First-principles data

- rhombohedral Al5 As1 Sb4 (R3̄m, #166): HSE06 density of states within about 0.2 eV of the Fermi level 0.372 states/eV per atom
- orthorhombic intermetallic Ti₂Cu₃Ga (Cmmm, #65): optB88-vdW net moment 0.30 μB/atom